Computed values

monoclinic Sn3MoO6 in #14; r²SCAN+rVV10; volume 14.7 Å³/atom
tetragonal Sm2Au9Al14 in #139; r2SCAN meta-GGA; energy above competing phases 6 meV/atom
trigonal IrPtSnSiSb in #164, spin-unpolarized; r²SCAN+rVV10; volume 19.2 Å³/atom
rhombohedral Y2ScO3N in #160; r2SCAN meta-GGA; bulk modulus 146 GPa
Co3Ni4Pt in P-6m2; r2SCAN meta-GGA; magnetic moment 1.16 μB/atom
Tm2S3 in P2/m; r2SCAN meta-GGA (remark: 4f moments left out); magnetic moment 0.00 μB/atom
monoclinic InSn3Sb in #12, (001) facet; r²SCAN+rVV10; surface energy 0.73 J/m2
CuHgO2 in P21/c; r²SCAN+U; magnetic moment 0.00 μB/atom
tetragonal Mn2FeIr in #123; r2SCAN meta-GGA (remark: the magnetic order is undecided); magnetic moment 0.65 μB/atom
CrNb3Se8 in P-3m1; r²SCAN+rVV10; volume 22.1 Å³/atom
monoclinic CuFe2GeC2O4F12 in #15, (001) facet; r²SCAN+rVV10 (remark: may be polar); surface energy 0.59 J/m2
inverse perovskite barium lithium hydride; r2SCAN meta-GGA; density 3.82 g/cm³; cohesive energy 2.75 eV/atom [lab value: density 3.756 g/cm³ (perovskite, X-ray powder diffraction)]
monoclinic NiFe2SiO6 in #12; r²SCAN+U; volume 10.1 Å³/atom
orthorhombic CoScVS4 in #74; r²SCAN+rVV10; density 3.59 g/cm³; energy above competing phases 58 meV/atom; cohesive energy 5.12 eV/atom; states at Fermi level 0.06 per eV per atom
tetragonal Fe3Si4B in #140, (114) facet; r2SCAN meta-GGA; work function 4.43 eV
tetragonal Fe4Co in #139; r2SCAN meta-GGA; largest atomic moment 2.90 μB; magnetisation 2.51 T; size of the spin polarisation at Fermi level 39 %; lead of parallel spins over the best other order 151 meV per magnetic atom
triclinic Sc2SbS5 in #2; r²SCAN+rVV10; volume 23.0 Å³/atom
orthorhombic ordered ZnTe0.6Se0.4 in #17; r²SCAN+rVV10; formation energy -0.64 eV/atom
MnPdF6 in R-3; r²SCAN+U; volume 12.4 Å³/atom
tetragonal Mg2CoSe3 in #129; r²SCAN+rVV10; largest atomic moment 1.77 μB; magnetisation 0.00 T; size of the spin polarisation at Fermi level 0.00 %; lead of parallel spins over the best other order -74 meV per magnetic atom
rhombohedral ordered SnSe0.125S0.875 in #146; r²SCAN+rVV10; shear modulus 9 GPa; Young's modulus 24 GPa
monoclinic argentic oxide; r2SCAN meta-GGA; formation energy -0.16 eV/atom [lab value: formation enthalpy -24.7 kJ/mol for Ag2O2 (298 K)]
triclinic CaCoCrWSe6 in #1; r2SCAN meta-GGA (remark: the magnetic order is undecided); largest atomic moment 2.97 μB; magnetisation 0.09 T; size of the spin polarisation at Fermi level 39 %; lead of parallel spins over the best other order -11 meV per magnetic atom
wurtzite aluminium nitride; r2SCAN meta-GGA; density 3.27 g/cm³; energy above competing phases -1623 meV/atom; cohesive energy 5.82 eV/atom [lab value: density 3.26 g/cm³ (hexagonal, theoretical), cohesive energy 5.76 eV per atom (heats of formation)]
hexagonal Mn6Pd7Al5 in #189; r2SCAN meta-GGA; density 7.50 g/cm³; cohesive energy 4.23 eV/atom; states at Fermi level 0.411 per eV per atom
BaGe2 in P-3m1; r2SCAN meta-GGA; calculated band gap 0.00 eV [lab value: BaGe2 (orthorhombic, Pnma): band gap 1.0 eV]
triclinic CuPt3CrS5 in #2; r²SCAN+rVV10; magnetic moment 0.00 μB/atom
rhombohedral ordered Hf0.25Ti0.75 in #166; r2SCAN meta-GGA; largest atomic moment 1.11 μB; magnetisation 0.00 T; size of the spin polarisation at Fermi level 0.00 %; lead of parallel spins over the best other order -20 meV per magnetic atom
trigonal CuIn3Te5 in #156; r²SCAN+rVV10; magnetic moment 0.00 μB/atom
Au2Hf2O5 in Pmn21; r2SCAN meta-GGA; density 10.90 g/cm³; energy above competing phases 88 meV/atom; cohesive energy 6.23 eV/atom; states at Fermi level 0.17 per eV per atom
monoclinic ZnWO3 in #15; r²SCAN+U; bulk modulus 216 GPa
trigonal Ga2SiO3 in #162; r2SCAN meta-GGA; density 4.78 g/cm³; energy above competing phases 276 meV/atom; cohesive energy 4.97 eV/atom; states at Fermi level 0.14 per eV per atom